DFT results

Compound & Case & Functional & Result \\
\hline
wurtzite-structure AlN alloyed with B at 16.7% cation-site occupancy, B atoms filling entire columns along c & lowest unconstrained ferroelectric switching pathway identified for 48 f.u., Al$_{40}$B$_{8}$N$_{48}$ supercell, zero external stress & r2SCAN+rVV10 & volume per cation site (at the transition state) 19.38 Å³; c/a ratio (at the transition state) 1.605; calculated band gap (at the transition state) 4.7 eV \\
antipolar orthorhombic (Pbca) ZrO2 with Gd on 3.12% of the cation sites and Nb on 3.12% of the cation sites & stress-free, one quasi-random Zr30GdNbO64 cell & r2SCAN+rVV10 & volume per cation site 33.75 Å³ \\